Computed values

Compound	Case	Theory	Shortest bond from adsorbate Al to surface S [Å]	Largest Al-C bond length change upon adsorption [Å]
AlMe2(OiPr) adsorbed on a free monolayer of MoS2	intact molecule, surface coverage 0.72 nm^-2	r2SCAN+rVV10	2.81	0.010